[GGA-PBEsol] post-aragonite calcium carbonate in Pmmn, at 6 GPa: harmonic mean of the directional hole effective masses = 1.301 mₑ
[r²SCAN] Pb4ZnS4Se in R3m: harmonic mean of the directional hole effective masses = 0.772 mₑ
[r²SCAN+D3(BJ)] C7H5NO5 in P-1, +0.8% biaxial strain in the (100) plane: harmonic mean of the directional hole effective masses = 2.874 mₑ
[HSE] HfO2 in P42/nmc, +1.6% uniaxial strain along [110], other dimensions held (remark: doubtful): harmonic mean of the directional hole effective masses = 1.464 mₑ
[MGGAC] C2H4P4 in Cc (remark: doubtful): harmonic mean of the directional hole effective masses = 1.522 mₑ
[non-SCC DFTB+LJ (tight binding)] C14H10 in P21, at 2 GPa (remark: doubtful): harmonic mean of the directional hole effective masses = 5.557 mₑ
[LAK] YSc3O6 in R-3 (remark: doubtful): harmonic mean of the directional hole effective masses = 1.784 mₑ
[DFT-LDA] KPb2F5 in I4/mmm: harmonic mean of the directional hole effective masses = 1.289 mₑ
[HSE] Na2AuGaF6 in C2/m, (100) in-plane biaxial strain of -0.5% (remark: doubtful): harmonic mean of the directional hole effective masses = 5.707 mₑ
[DFT-LDA] KIrSe2 in R-3m: harmonic mean of the directional hole effective masses = 0.755 mₑ
[r²SCAN] Ag2CdZn3Ga2S8 in P1, at 6 GPa: harmonic mean of the directional hole effective masses = 0.563 mₑ
[vdW-DF] gallium(II) sulfide in R-3m, (10-10) in-plane biaxial strain of +1%: harmonic mean of the directional hole effective masses = 0.546 mₑ